Simulation summary

Formula  Space group  System  Functional  Remark  Result
Ge2Te3  R-3m, No. 166  temperature: 300  r2SCAN+rVV10  without scattering by electrons; metallic, and in good metals electrons carry most of the heat; the lattice part leaves out scattering by electrons, so may be too high  lattice thermal conductivity along the most conductive direction at 300 K (dispersion-corrected r2SCAN) 2.5 W/m·K; κ_L (avg., isotopically pure, 300 K, r2SCAN-BTE) 1.91 W/m·K; a-axis lattice thermal conductivity at 300 K (r2SCAN, phonon BTE) 2.49 W/m·K; b-axis lattice thermal conductivity at 300 K from the Boltzmann transport equation with r2SCAN 2.49 W/m·K; lattice thermal conductivity along the c axis at 300 K (BTE, r2SCAN) 0.69 W/m·K
MgPb2TeO6  Fm-3m, No. 225  -  DFT (r2SCAN)  -  magnetic moment 0.00 Bohr magnetons per atom
YTlP2Se6  P21, No. 4  -  hybrid DFT (HSE06)  -  theoretical energy band gap 2.23 eV
YBi3O6  R-3  -  a photodiode's simulation (drift-diffusion, with HSE06's gap and carriers and r2SCAN's spectrum)  for evenly absorbed light, since the calculation absorbs none  photocurrent density at saturation 811.8 A/cm²
Zn2LiF5  C2/c, No. 15  -  DFT (r2SCAN)  -  formation energy -2.71 eV atom⁻¹
ScZr4N4  C2/m  -  linear response in r2SCAN  -  electron-phonon coupling parameter λ_el-ph 0.62
Ti2CrO5  P-1, No. 2  -  r2SCAN+U  without scattering by spins  κ_L along a at 300 K (BTE, r2SCAN+U) 14.88 W/m·K; κ_lat,b (300 K, BTE, r²SCAN+U) 13.78 W/m·K; phonon thermal conductivity in the c direction at 300 K from the BTE with r2SCAN+U force constants 14.49 W/m·K; r2SCAN+U Boltzmann-transport lattice thermal conductivity κ_l along the highest-κ direction at 300 K 15.62 W/m·K; r2SCAN+U BTE mean phonon thermal conductivity at 300 K neglecting phonon-isotope scattering 14.26 W/m·K
C11b PdTi2  -  -  r2SCAN+rVV10  -  elastic shear modulus 68 GPa; Young modulus 177 GPa
NdRb2P5O15  Cc, No. 9  (010)-oriented surface  DFT (r2SCAN)  -  surface energy 0.77 J/m²
Ta2AlO6  Cmmm, No. 65  -  r2SCAN0  -  theoretical energy band gap 2.25 eV
V3RbO8  P21/m, No. 11  -  hybrid DFT (HSE06)  -  theoretical smallest direct band-gap energy E_g,dir 3.64 eV; theoretical band gap including spin-orbit coupling 3.48 eV
Mn5Ga3  P63/mcm  (11-21) surface  DFT (r2SCAN)  -  E_vac − E_F 3.99 eV
A-site-ordered perovskite Cr4Cu3LaO12  -  -  DFT (r2SCAN)  -  bulk modulus K 228 GPa
ordered inverse spinel dizinc stannate  P4122, No. 91  temperature: 600, carriers: holes, doping: 19  DFT (r2SCAN)  -  AMSET hole mobility along the second-best axis at 600 K 1 cm²/(V s); relative contribution of polar optical phonons to hole scattering in the pure crystal at 600 K 96 %; intrinsic hole–polar-phonon scattering rate at 600 K 358.4 per ps; hole drift mobility μ computed using AMSET at a carrier density of 10¹⁹ cm⁻³ and 600 K 1 cm²/(V s); σ (p = 10¹⁹ cm⁻³, 600 K, AMSET) 1 S/cm; AMSET best-axis power factor S²σ at optimal hole doping at 600 K 6.0 μW/(cm K²)
SnPdLa  P-62m, No. 189  -  Eliashberg theory (on r2SCAN's linear response, with PBEsol's spin-orbit correction)  -  electronic heat capacity coefficient calculated with r2SCAN, after any correction for spin-orbit interaction 2.03 mJ/(mol K²); anisotropic Eliashberg Tc with the r2SCAN functional (incl. SOC correction, if any) 0.0 K; EPC constant λ (r2SCAN, SOC-corrected where applicable) 0.17; r2SCAN superconducting transition temperature from isotropic Eliashberg theory including any spin-orbit correction 0.0 K; electron–phonon coupling constant times mean square phonon energy 22.8 meV²; r2SCAN logarithmically averaged phonon energy ħω_log, with the spin-orbit coupling correction if any 10.5 meV
NbTi3C4  Cmmm, No. 65  -  DFT (r2SCAN)  -  ρ_ph(300 K) along the most conductive axis 15.22 μΩ cm